First-principles data

r2SCAN with HSE06 band edges predicts that Sc on In's site in Sc2In4O9 in P-3c1 (site 4d at 1/3 2/3 0.31, in the growth that favours it most) has a ΔEf(q = 0) with the Fermi energy at the VBM of -0.06 eV.